Computed values

According to DFT (LDA), TiMoCN (R3m) (at 3 GPa) has an electronic density of states near the Fermi level (within about 0.2 eV) of 0.384 states/eV per atom and a mean carrier speed at the Fermi energy of 5.421 10⁵ m/s.

At the r²SCAN-L level, CuMo7 (P4/mmm) shows an electronic density of states near the Fermi level (within about 0.2 eV) of 0.887 states/eV per atom.